Q: What does SevenNet-l3i5 (machine-learned potential) give for Ba3HfMn2O9 in P3m1?
A: The lowest optical phonon frequency at Γ (imaginary shown as negative) is 96.20 cm-1.

Q: What does PET-OMat-S (machine-learned potential) give for MgSiZn in #194?
A: The lowest optical phonon frequency at Γ (imaginary shown as negative) is -97.79 cm-1.

Q: What does HSE give for GeNbRu in #187?
A: The lowest optical phonon frequency at Γ (imaginary shown as negative) is 123.5 cm-1.

Q: What does GGA-PBEsol give for Pt3Ag2Cu2 in C2/m?
A: The lowest optical phonon frequency at Γ (imaginary shown as negative) is 80.12 cm-1.